First-principles data

* aqueous Nb-O scission with OH⁻ as the etching species (NbO(OH)₂-ONbO(OH)₂ cluster for Nb₂O₅), 3 further explicit waters, etchant at 1 mol/L, hydrolysis: ωB97M-V/C-PCM//B3LYP-D4 (remark: this method missed its lab check; the change with temperature is unreliable; the metal has fewer neighbors than in many solids, so may react far more easily than its film; the metal may hold too few waters; ωB97M-V's barriers on metals are below measured ones; forms with a further bridge, which can be much lower, were left out) log10 of the Eyring rate per bond in s⁻¹ (80 °C, 1 mol/L of etchant) 1.5
* the aqueous cleavage of the In-Sb bond of InCl2(H2O)-SbH2 (a cluster model of InSb) by water, 3 further explicit waters, in pure water, hydrolysis: PBE0-D3(BJ)/SMD//B3LYP-D4 (remark: this method missed its lab check; the change with temperature is unreliable; the metal has fewer neighbors than in many solids, so may react far more easily than its film; the metal may hold too few waters; ωB97M-V's barriers on metals are below measured ones) log10 of the Eyring rate per bond in s⁻¹ (80 °C, in pure water) -5.0, log10 of the Eyring rate per bond in s⁻¹ (160 °C, in pure water) -3.3